Simulation summary

Task: estimate the LAK result for O interstitial in a TiN(001)/amorphous HfO2/TiN(001) stack with 5.2 additional O per nm² (4.3 Å from the electrode's outer plane at interface 1, in the amorphous HfO2, 8.6×10¹³ per cm²) (remark: one site in one model; includes a wider rearrangement of the stack; another form of the defect shifts it differently; only its sign was checked against measurements).
Answer: change in the barrier to electrons at the gate electrode (positive when the effective work function goes up) 0.50 eV

Q: What does HSE06 give for Al on Zr's site in a stack of orthorhombic Hf0.5Zr0.5O2 between TiN(111) electrodes with 5.6 more O per nm² (3.1 Å from the electrode's outer plane at interface 2, in the orthorhombic Hf0.5Zr0.5O2, at a site bonded to 6 O, 6.3×10¹³ per cm²) (remark: one site in one model; run without spin; only its sign was checked against measurements)?
A: The change in the barrier to electrons at the gate electrode (positive when the effective work function goes up) is 0.13 eV.

Task: estimate the PBEsol result for O on N's site in a stack of monoclinic HfO2(001) between TaN(001) electrodes (in the electrode's outer plane at interface 1, at a site bonded to 5 Ta, 7.5×10¹³ per cm²) (remark: one site in one model; only its sign was checked against measurements).
Answer: change in the barrier to electrons at the gate electrode (positive when the effective work function goes up) -0.03 eV

Task: estimate the LAK result for interstitial F in a stack of monoclinic ZrO2(010) sandwiched between TiN(001) electrodes (interface 1, 1.9 Å from the electrode's surface plane, 9.2×10¹³ /cm²) (remark: one site in one model; the defect moves or rebonds away from this site; only its sign was checked against measurements).
Answer: change in the barrier to electrons at the gate electrode (positive when the effective work function goes up) 0.07 eV